Crystal	Functional	Work of separation W_sep [J m-2]	Shortest interfacial contact distance [Å]	Interface dipole Δ [eV]
cubic BeS(100) on top of orthorhombic AlGaN2(010) [wurtzite (10-10)]	r²SCAN+rVV10	1.87	1.61	0.388